{"formula": "Li2RhAl", "sg": "F-43m", "case": "(110) slab, terminated by Li2RhAl over Li2RhAl", "xc": "r2SCAN", "work function [eV]": 3.8}
{"formula": "TiSn3O8", "sg": "Immm", "xc": "r2SCAN", "energy above hull [meV/atom]": 28, "cohesive energy [eV/atom]": 5.31, "density [g/cm³]": 6.30, "formation energy with spin-orbit coupling [eV/atom]": -2.200}